Fe(NH3)(OH)(H2O)4²⁺ (aq) (high-spin octahedral, S = 5/2) was studied in ωB97M-V/SMD//B3LYP-D4 with no outer waters, where its E_HOMO equals -10.940 eV, its lowest unoccupied molecular orbital (LUMO) energy (state may be diffuse) equals -1.362 eV, its ΔE_solv (continuum model) equals -945.9 kJ/mol and its electric dipole moment with respect to the center of mass equals 10.01 D.
Within ωB97M-V/SMD//B3LYP-D4 with no outer waters, aqueous [MoF6(H2O)] (capped trigonal prismatic, singlet) is found to have an E_HOMO of -13.177 eV, a lowest unoccupied molecular orbital (LUMO) energy (state may be diffuse) of -2.815 eV, a ΔE_solv (continuum model) of -49.9 kJ/mol and a total dipole moment of 6.26 D.
Within ωB97M-V/SMD//B3LYP-D4 with no outer waters, the water-solvated [SbCl3(H2O)] complex (singlet, see-saw structure) is found to have an E_HOMO of -10.047 eV, a lowest unoccupied molecular orbital (LUMO) energy (state may be diffuse) of 0.063 eV, a ΔE_solv (continuum model) of -76.1 kJ/mol and a total dipole moment of 9.17 D.
Within ωB97M-V/SMD//B3LYP-D4 with no outer waters, [In(C2H7NO)2(H2O)2]³⁺ dissolved in water (distorted octahedral, singlet, ligand bound by 2 alcohol OH and 2 amine N, protonated at coordinated alcohol O ×2; ligand, in any protonation state: ethanolamine) is found to have an E_HOMO of -11.451 eV, a lowest unoccupied molecular orbital (LUMO) energy (state may be diffuse) of 0.029 eV, a ΔE_solv (continuum model) of -1761.8 kJ/mol and an electric dipole moment with respect to the center of mass of 3.39 D.
[CrF3(OH)(H2O)2]⁻(aq) (six-coordinate octahedral, total spin 3/2) was studied in ωB97M-V/SMD//B3LYP-D4 with no outer waters, where its E_HOMO equals -9.323 eV, its lowest unoccupied molecular orbital (LUMO) energy (state may be diffuse) equals 0.692 eV, its ΔE_solv (continuum model) equals -420.5 kJ/mol and its electric dipole moment with respect to the center of mass equals 14.38 D.
Within ωB97M-V/SMD//B3LYP-D4 with no outer waters, aqueous C10H17N2O8⁺ (singlet, protonated at amine N ×2 and carboxyl O ×3; ligand, in any protonation state: ethylenediaminetetraacetate) is found to have an E_HOMO of -10.214 eV, a lowest unoccupied molecular orbital (LUMO) energy (state may be diffuse) of 0.750 eV, a ΔE_solv (continuum model) of -438.7 kJ/mol and an electric dipole moment with respect to the center of mass of 21.06 D.
Zr(C5H7O2)(OH)(H2O)4²⁺ (aq) (pentagonal bipyramidal, singlet, ligand bound by 2 carbonyl O; ligand, in any protonation state: acetylacetonate) was studied in ωB97M-V/SMD//B3LYP-D4 with no outer waters, where its E_HOMO equals -9.438 eV, its lowest unoccupied molecular orbital (LUMO) energy (state may be diffuse) equals -0.060 eV, its ΔE_solv (continuum model) equals -844.7 kJ/mol and its electric dipole moment with respect to the center of mass equals 14.32 D.
Within ωB97M-V/SMD//B3LYP-D4 with no outer waters, [Fe(C3H3NS)(H2O)5]³⁺ dissolved in water (octahedral, sextet, ligand bound by 1 ring N; ligand, in any protonation state: thiazole) is found to have an E_HOMO of -10.196 eV, a lowest unoccupied molecular orbital (LUMO) energy (state may be diffuse) of -2.670 eV, a ΔE_solv (continuum model) of -1782.2 kJ/mol and an electric dipole moment with respect to the center of mass of 17.37 D.